β-Ga2O3 [C2/m], interstitial C, net spin 0 μB at charge 0 and 1 μB at charge -1, in a metastable form at charge 0; DD-r²SCAN (remark: a lower electronic state was found; the host also self-traps holes; such values missed their lab check); vertical emission energy if radiative (hole capture at charge -1): 2.47 eV